Calculated properties

hybrid DFT (HSE06) gives lead substituting for gallium (Pb_Ga) (site 1 of 3) in Y₂RhNi₃Ga₄ [C222] (1 in 12) (remark: doubtful: it includes the strain energy of another functional's geometry) a ΔE_sub of 1.10 eV.
DFT (r2SCAN) predicts that MgYNiCu(1 1 0) surface [F4̄3m] (9.2 Å film) has a surface energy per unit area of 1.08 J/m2.
WC predicts that TaVO5 [P4/n] has a theoretical widest gap in the density of states around EF of 1.793 eV and a theoretical electronic gap between occupied and empty levels of 1.793 eV.
DSH gives platinum substituting for gold (Pt_Au) in Cs₅AuO₂Se [P4/mmm] (1 in 4) a theoretical electronic gap between occupied and empty levels of 3.344 eV, a total spin moment per cell of 1 μ_B and a largest on-site spin moment of 0.606 μ_B.
hybrid DFT (HSE06) predicts that AgGa₃Al(101̄0) surface [P6₃mc] (10.2 Å film) (remark: doubtful) has a DOS near EF (about ±0.2 eV) of 0.289 states/eV per atom.
r2SCAN+SOC gives the (10-10) surface of Mg3Y4Bi [R-3m] (7.7 Å film) a WF of 3.24 eV.
DFT (r2SCAN) gives PdNiP(1 0 0) surface [P4/nmm] (7.1 Å film) a DOS near EF (about ±0.2 eV) of 0.476 states/eV per atom.
DFT (r2SCAN) predicts that the (10-10) surface of WCo4Al [P-3m1] (12.0 Å film) has a mean nearest-neighbour (NN) spacing of 2.405 Å, a separation of the film's two opposite outermost atomic planes of 11.04 Å and a closest atom–atom distance of 2.254 Å.
TM gives the (110) surface of K2LiInAs2 [Cmce] (9.9 Å film) an electron affinity of 2.67 eV.
r2SCAN+D3(BJ) gives MoVS₂Se₂ [Pm] a DOS near EF (about ±0.4 eV) of 0.124 states/eV per atom, a spin polarization near the Fermi level of -44.45 % and a largest on-site spin moment of 1.022 μ_B.
DFT (r2SCAN) predicts that Ta₅Mo₂ [I4/mmm] has a heat of formation of -0.11 eV/atom.
DFT (r2SCAN) gives a film with its surfaces parallel to the (100) planes of La₅Ir₂Zn₅ (about 12 Å thick (on the ordered crystal's own axes), with Sc for the outermost La) a WF of 3.09 eV.
r2SCAN+D3(BJ) predicts that the (001) surface of Ca2GeS4 [Fddd] (11.3 Å film) has an electron affinity of 3.79 eV.
hybrid DFT (HSE06) gives WPd₃(1 0 0) surface [Pmmn] (9.0 Å film) a DOS near EF (about ±0.2 eV) of 0.588 states/eV per atom.
hybrid DFT (HSE06) predicts that a neutral gallium-on-aluminum antisite (Ga_Al) (site 3 of 3) in In₃GaAl₃N₇ [Cm] (42-atom cell, from the pure elements) has a formation energy of 1.82 eV.
DFT (r2SCAN) predicts that Ti₂Al(0 1 0) surface [Pnma] (9.0 Å film) has a surface energy per unit area of 2.09 J/m2.